With rVV10, we obtain for VSb₃Se₈ (R3̄m, No. 166) (remark: without LO-TO splitting) a highest zone-center phonon of 229 cm-1.
Calculations on CaZr4Zn5 (P4/mmm) with PET-OMAD-S (machine-learned potential) (remark: without LO-TO splitting) yield a highest zone-center phonon of 201 cm-1.